Calculated properties

SrRh6SiAs3 in P-6m2, neutral Rh interstitial, 33-atom cell by DFT-PBEsol => density of states within about 0.4 eV of the Fermi energy 0.426 states/eV per atom